| formula | space group | system | measured | method | result |
|---|---|---|---|---|---|
| InVO₄-V | - | - | InVO4 (phase not stated): density = 4.61 g/cm³ (crystalline phase) | r2SCAN+rVV10 | ρ 5.84 g/cm³; energy above the convex hull of competing phases 29 meV atom⁻¹; cohesion energy 5.45 eV atom⁻¹ |
| CoNiP | Pnma | - | - | DFT (r2SCAN) | ρ 7.75 g/cm³; energy above the convex hull of competing phases -20 meV atom⁻¹; cohesion energy 4.76 eV atom⁻¹; total density of states (TDOS) at E_F 0.25 per eV per atom |
| NaAlSe₂ | I4/mcm | - | - | DFT (r2SCAN) | ρ 3.73 g/cm³; energy above the convex hull of competing phases 24 meV atom⁻¹; cohesion energy 3.64 eV atom⁻¹ |
| Cs2PtH6 | Fm-3m | - | - | DFT (r2SCAN) | ρ 4.29 g/cm³; energy above the convex hull of competing phases -97 meV atom⁻¹; cohesion energy 2.82 eV atom⁻¹ |
| Li₂CaO₂ | P3̄m1 | - | - | DFT (r2SCAN) | ρ 2.74 g/cm³; energy above the convex hull of competing phases 26 meV atom⁻¹; cohesion energy 4.63 eV atom⁻¹ |
| KAgMg₂Cl₆ | Pmc2₁ | - | - | r2SCAN+rVV10 | ρ 3.08 g/cm³; energy above the convex hull of competing phases 36 meV atom⁻¹; cohesion energy 3.47 eV atom⁻¹ |
| TlCuS | P4/nmm | - | - | r2SCAN+rVV10 | ρ 8.11 g/cm³; energy above the convex hull of competing phases 19 meV atom⁻¹; cohesion energy 3.52 eV atom⁻¹ |
| UWO₆ | P4 | - | - | r2SCAN+D4 | ρ 6.96 g/cm³ |
| YPd2Ga | Pnma | - | - | DFT (r2SCAN) | ρ 8.46 g/cm³; energy above the convex hull of competing phases -16 meV atom⁻¹; cohesion energy 4.71 eV atom⁻¹; total density of states (TDOS) at E_F 0.57 per eV per atom |
| LaRhH | Cmcm | - | - | r2SCAN+rVV10 | ρ 7.68 g/cm³; energy above the convex hull of competing phases 184 meV atom⁻¹; cohesion energy 4.68 eV atom⁻¹; total density of states (TDOS) at E_F 0.41 per eV per atom |
| Lu₃InTe₅ | P2₁/m | - | - | r2SCAN+rVV10 | ρ 7.17 g/cm³; cohesion energy 4.51 eV atom⁻¹ |
| CsLa₅H₅S₄ | R3m | - | - | DFT (r2SCAN) | ρ 4.89 g/cm³; cohesion energy 4.46 eV atom⁻¹; total density of states (TDOS) at E_F 0.146 per eV per atom |
| TaO(PO4) | Cc | - | - | DFT (r2SCAN) | ρ 5.45 g/cm³; energy above the convex hull of competing phases 20 meV atom⁻¹; cohesion energy 6.44 eV atom⁻¹ |
| Ti₅Ge₃ | P6₃/mcm | - | - | DFT (r2SCAN) | ρ 5.92 g/cm³; energy above the convex hull of competing phases -44 meV atom⁻¹; cohesion energy 5.13 eV atom⁻¹; total density of states (TDOS) at E_F 0.55 per eV per atom |
| Eu₂Ir₂Br | P6̄m2 | - | - | DFT (r2SCAN) | ρ 9.56 g/cm³; energy above the convex hull of competing phases -36 meV atom⁻¹; cohesion energy 5.10 eV atom⁻¹; total density of states (TDOS) at E_F 0.66 per eV per atom |
| Mg₃Rh₈Tl₄Sn₃ | P4/mmm | - | - | DFT (r2SCAN) | ρ 10.85 g/cm³; energy above the convex hull of competing phases 28 meV atom⁻¹; cohesion energy 4.13 eV atom⁻¹; total density of states (TDOS) at E_F 0.29 per eV per atom |
| NaNi₂MnO₆ | C2 | - | - | r2SCAN+U | ρ 4.14 g/cm³ |
| beta-ThCl₄ | - | - | density = 4.59 g/cm³ (288 to 298 K), cohesive energy = 4.75 eV per atom (heats of formation) | r2SCAN+rVV10 | ρ 4.60 g/cm³; energy above the convex hull of competing phases 14 meV atom⁻¹; cohesion energy 4.89 eV atom⁻¹ |
| BaUO4 | R-3m | - | BaUO4 (orthorhombic, Pbcm): density = 7.56 g/cm³ (298 K) | r2SCAN+rVV10 | ρ 8.21 g/cm³; energy above the convex hull of competing phases 64 meV atom⁻¹; cohesion energy 6.69 eV atom⁻¹ |
| BaSeS | P4/mmm | - | - | r2SCAN+rVV10 | ρ 4.54 g/cm³; cohesion energy 4.26 eV atom⁻¹ |
| Pd₂Ag₃Au₄ | C2/m | - | - | r2SCAN+rVV10 | ρ 14.80 g/cm³; energy above the convex hull of competing phases 34 meV atom⁻¹; cohesion energy 3.82 eV atom⁻¹; total density of states (TDOS) at E_F 0.32 per eV per atom |
| Li₂Ce₄N₄S₃ | R3m | - | - | r2SCAN+rVV10 | ρ 5.47 g/cm³; energy above the convex hull of competing phases 28 meV atom⁻¹; cohesion energy 5.63 eV atom⁻¹ |
| LaDy₃V₄O₁₆ | P4̄m2 | - | - | DFT (r2SCAN) | ρ 5.48 g/cm³; energy above the convex hull of competing phases 15 meV atom⁻¹ |
| RhBe₃ | Pm3̄m | NSP calculation | - | DFT (PBE) | ρ 5.62 g/cm³; cohesion energy 4.62 eV atom⁻¹; total density of states (TDOS) at E_F 0.40 per eV per atom |